1. PbTi<sub>8</sub>O<sub>3</sub>(CO<sub>3</sub>)<sub>15</sub> (#1): r2SCANh calculated electronic band gap 3.02 eV
2. lutetium bismuth oxide (LuBiO<sub>4</sub>) (#125): r2SCANh mean atomic volume 12.5 Å^3/atom
3. Y3Ni (Pnma), (010) surface: r2SCAN r2SCAN-calculated oxygen adsorption energy ΔE_O -3.719 eV
4. LaYO<sub>2</sub>(O<sub>2</sub>) (#12): r2SCAN mean atomic volume 14.9 Å^3/atom
5. titanium vanadium germanide (Ti<sub>3</sub>V<sub>2</sub>Ge<sub>3</sub>) (#193), (0001) face: RPBE RPBE adsorption energy of N -2.25 eV
6. Mg-Pd compound Mg<sub>5</sub>Pd<sub>3</sub> (#140): r2SCAN+rVV10 crystal elongation from the Wulff construction 1, flatness of the minimum-surface-energy crystal shape 1.12, percentage area of the main crystallographic form in the equilibrium habit 32 %, Wulff-shape surface energy Σγ_hkl A<sub>hkl</sub>/ΣA_hkl 1.176 J/m2, energy of formation of a 5 nm nanocrystal -0.348 eV/atom, Wulff crystal sphericity 0.97
7. titanium gallium germanide (TiGaGe) (#63), (151) face: r2SCAN surface energy γ 1.27 J/m2
8. NbFeSi2 (Pbam), dilute Cu solute: r2SCAN enthalpy of dissolution per Cu atom 0.14 eV, enthalpy of solution of Cu at saturation 0.36 eV, ΔV per Cu atom 1.7 Å³, heat of solution at saturation minus that from the element 0.21 eV